crystal & space group & system & theory & remark & theoretical VBM–CBM gap [eV] & measured \\
\hline
C11b Cr$_{2}$Al & - & (110) in-plane biaxial strain of -1.6% & HSE06 hybrid DFT & - & 0.00 & - \\
SiO2 & C2221 & +4.5% uniaxial strain along [001] & PBEsol0 & doubtful: the cell's symmetry or starting geometry may have kept it from a lower structure & 8.09 & unstrained SiO2 (amorphous, fused silica): band gap = 9.0 eV (298 K) \\
Y$_{2}$Sc$_{3}$In$_{2}$N$_{7}$ & R3m, no. 160 & (0001) in-plane biaxial strain of -3% & DD-PBE0 & - & 1.17 & - \\
hexagonal WC & P-6m2, no. 187 & biaxially strained by +3% in the (11-20) plane, cell otherwise fixed & HSE06 hybrid DFT & - & 0.00 & unstrained WC (P-6m2): band gap = 0 eV (a metal, no gap) \\